SrCo2Sb2 [I4/mmm, no. 139], (101) slab, slab thickness = 4.0 Å by DFT (r2SCAN) -> average nearest-neighbor distance 2.585 angstrom, distance between the top and bottom atomic planes of the slab 3.511 angstrom, minimum distance between any two atoms 2.476 angstrom
Zr3TaSe7Te [Cm, no. 8] by r2SCAN+D3(BJ) -> lattice parameter a 14.23 angstrom, unit-cell parameter b 3.719 angstrom, c 12.92 angstrom, density 6.200 g/cm^3, average nearest-neighbor distance 2.655 angstrom, angle β between the conventional lattice vectors a and c 117.3 deg
L12 Ni3Si, substitutional Mg on the Si site, 1 out of 8 by AM05 (remark: doubtful: it includes the strain energy of another functional's geometry) -> substitution energy 2.16 eV
Ba4SiGe [R-3m, no. 166], (11-20) slab, slab thickness = 13.9 Å by HISS+SOC (remark: doubtful: it includes the strain energy of another functional's geometry) -> E_surf 0.50 J m-2
Ca2Zn7Al [P-4m2, no. 115], neutral Zn vacancy (site 3 of 5), supercell size: 30 atoms, reference: pure elements by SevenNet-0 (machine-learned potential) -> formation enthalpy 0.83 eV
Mn3IrSi [P2_13, no. 198], (110) slab, slab thickness = 8.8 Å by GAM -> total magnetic moment per atom 2.11 μB/atom
HfTiTa2Ge2 [I4mm, no. 107], (100) slab, slab thickness = 7.6 Å by mBEEF -> electron work function 4.17 eV
FePtMn2Ni4 [Amm2] by PET-OMat-S (machine-learned potential) (remark: doubtful: the cell and its end members may not have kept one structure) -> enthalpy of mixing ΔH_mix from the P-6m2 end members FePtNi6 and FePtMn6 -55.47 meV per atom
TlSbO4 [Cmmm], (100) surface, 13.7 Å film by DFT (LDA) (remark: doubtful: it includes the strain energy of another functional's geometry) -> E_surf 1.78 J m-2
Nb2Mo [I4/mmm], (001) surface, 14.6 Å film by SevenNet-0 (machine-learned potential) -> E_surf 2.76 J m-2
Ba2HgAsP [Cmc21] by WC (remark: doubtful: it includes the strain energy of another functional's geometry) -> enthalpy of mixing ΔH_mix from the Cmc21 end members Ba2HgAs2 and Ba2HgP2 -6.636 meV per atom
Ca4Pd2Au [R-3m, no. 166] by HSE12s -> N(E) within ~0.4 eV of E_F 0.408 states/eV per atom